Simulation summary

Compound	Symmetry	Case	experimental value	Theory	Remark	Result
Sr$_2$Bi$_2$S$_5$ (strontium bismuth sulfide)	P-3m1, No. 164	(0001) facet	-	r2SCAN	-	surface energy per unit area 0.03 J/m2
UAl3	Pm-3m	-	-	r2SCAN	-	current spin polarization (I$_{maj}$ − I$_{min}$)/(I$_{maj}$ + I$_{min}$) 0.00 %; minimum plasma frequency over all directions 4.83 eV; intraband plasma frequency maximised over crystal directions 4.83 eV; resistivity–mean free path product 13.7 10⁻¹⁶ Ω m²; ρλ along the best axis 13.7 10⁻¹⁶ Ω m²; resistivity–mean free path product along the least favorable axis 13.7 10⁻¹⁶ Ω m²
BaSrAg$_3$ intermetallic	Cmcm, No. 63	neutral Sr monovacancy (V$_{\mathrm{Sr}}$), Sr-rich	-	r2SCAN	-	formation energy 1.95 eV
Lu$_2$CSe	P6$_3$/mmc, No. 194	-	-	r2SCAN	-	E$_f$ -1.40 eV atom⁻¹
Ta	Im-3m	-	-	r²SCAN+rVV10	-	magnetic moment per atom 0.00 μB/atom
keithconnite (Pd$_{20}$Te$_7$)	-	(0001) facet	-	r²SCAN+rVV10	-	E$_{vac}$ − E$_F$ 4.70 eV
TbBr$_3$ (terbium bromide)	P6$_3$/mmc, No. 194	-	-	HSE06	4f levels left out	theoretical direct gap E$_g$^dir 3.64 eV; theoretical E$_g$ (with SOC) 3.61 eV
fluorite-type HgF$_2$	-	-	cohesive energy = 2.25 eV per atom (heats of formation)	r2SCAN	-	crystal density 9.28 g/cm3; E$_{compound}$ − E$_{competing}$ phases -220 meV per atom; E$_{coh}$ 2.35 eV atom⁻¹
SrAgHf7O16	P1	-	-	r2SCAN	-	crystal density 9.01 g/cm3; E$_{compound}$ − E$_{competing}$ phases 59 meV per atom; E$_{coh}$ 7.21 eV atom⁻¹
SrRhPb	C2/m	-	-	r2SCAN	-	volume 27.0 A^3/atom
(101)-oriented γ-AlTi surface	-	-	-	r²SCAN+rVV10	-	E$_{vac}$ − E$_F$ 4.42 eV
W$_{24}$Mo$_7$Ge (tungsten molybdenum germanide)	Fm-3m, No. 225	(211) facet	-	r2SCAN	-	surface energy per unit area 3.48 J/m2
(130)-oriented Nb$_3$GeC surface	Cmcm, No. 63	-	-	r2SCAN	on (130), with the saddle 0.09 eV below the gas	r2SCAN E$_{act}$ for surface dissociation of NH$_3$ (gas-phase initial state) 0.00 eV
double perovskite ReZnBa$_2$O$_6$	-	-	-	r²SCAN with spin-orbit coupling, self-consistent	hardly tested for such a crystal	self-consistent r2SCAN magnetocrystalline anisotropy constant K -14.31 MJ/m³; E$_{MCA}$ per magnetic atom (self-consistent r2SCAN+SOC) -11.873 meV
CuTi6N4	R-3m	-	-	r2SCAN	-	bulk modulus 202 GPa
(102)-oriented B27-TiB surface	-	-	-	r2SCAN	-	E$_{vac}$ − E$_F$ 4.20 eV
CuAu-ordered Ga$_{0.5}$Al$_{0.5}$As	P-4m2, No. 115	-	-	r2SCAN	-	volume 22.8 A^3/atom
Bi2MgTiO6	Pc	-	-	derived from HSE06, and from the study of self-trapping (r²SCAN+rVV10, with the carrier's self-interaction removed), with any spin-orbit correction	-	theoretical band gap (including any spin-orbit correction) minus the self-trapped hole level depth 2.40 eV
(100)-oriented Cr3Si-type OsMo$_3$ surface	-	-	-	r²SCAN+rVV10	-	surface energy per unit area 3.47 J/m2
TaOs$_2$ intermetallic	I4$_1$/amd, No. 141	-	-	PBEsol	-	magnetic moment per atom 0.00 μB/atom
MgCu$_2$GeSe$_4$	I-42m, No. 121	-	-	r²SCAN+rVV10	-	volume 22.3 A^3/atom
YInO3	Pnma	-	-	derived from a search for surface states (r²SCAN)	may differ on a face or cut of like energy	semilocal E$_g$(surface)/E$_g$(bulk) 77 %
MnSn$_{15}$O$_{32}$ (manganese tin oxide)	Fmmm, No. 69	-	-	r²SCANh	-	theoretical E$_g$ (with SOC) 2.99 eV; crystal density 6.90 g/cm3; E$_{compound}$ − E$_{competing}$ phases 12 meV per atom
ordered Mg$_{0.25}$Cd$_{0.5}$Zn$_{0.25}$Se	I-4, No. 82	-	-	the study of doping limits (r²SCAN, against HSE06's band edges)	-	n-type doping limit below the conduction band minimum -0.555 eV; p-type dopability limit above the valence band edge 0.02 eV